DFT results

Calculations on the etch step (*Ge)2(*GeH)Ge• + C2F6(g) → (*Ge)2(*GeH)GeF + CF3(CF2)(g) (the dangling bond taking F from C2F6) on H-terminated Ge(100)-(2×1) (one H per dimer atom) (simulation cell of 1.28 nm²) with r2SCAN+rVV10 yield a bond length d_Ge–F in the product for the bond formed in the reaction of 1.77 angstrom.